- (0001)-oriented α-Al2O3 with a hydroxylated surface containing 15.3 bridged OH groups/nm², etch step *Al + *OH + HF(g) + NH3(g) → *Al-F + H2O(g) + NH3(g) (HF turning OH into H2O, with NH3 as the proton's relay), 1.37 nm² slab cell: r2SCAN+rVV10 (remark: a surface atom is also pulled from its site) length of the new Al-F bond in the product 1.67 Å